compound, symmetry, experimental value, functional, remark, calculated electronic band gap [eV]
pyrochlore bismuth pyrotitanate, -, band gap 3.0 eV, DFT-HSE06, -, 3.90
CdCu2SiTeSe3, "Cm, monoclinic", -, DFT-HSE06, -, 1.42
ZnTbPO, "R-3m, rhombohedral", -, HSE06+D3, 4f levels left out, 2.06
Cr5N6, "P63/mcm, hexagonal", -, DFT-HSE06, -, 0.30
Co3La4O9, "Pnma, orthorhombic", -, r2SCAN+U, -, 2.45
AlCuSiO4, "I-4, tetragonal", -, DFT-r2SCAN, -, 1.21
Bi2Al4O9, Pbam, -, DFT-HSE06, -, 4.19
LuInO3, P63cm, -, an optimally tuned hybrid with spin-orbit coupling, -, 4.06
NaGeSbO5, C2/c, -, DFT-HSE06, -, 4.23
In7Ir2Y, "I4/mmm, tetragonal", -, r2SCAN+rVV10, -, 0.00
Ga4Co5Mn, "R-3m, rhombohedral", -, DFT-r2SCAN, -, 0.00
Gd2GeB2O8, "Pbcn, orthorhombic", -, DFT-HSE06, -, 6.67
W7Zr24NiN48, "Cm, monoclinic", -, DFT-HSE06, -, 1.03
Zn6Sr5As8, "C2/m, monoclinic", -, DFT-HSE06, -, 0.57
MoNb2B2, "P4/mbm, tetragonal", -, DFT-PBEsol, -, 0.00
Ga3Rb, "I-4m2, tetragonal", -, DFT-HSE06, -, 0.56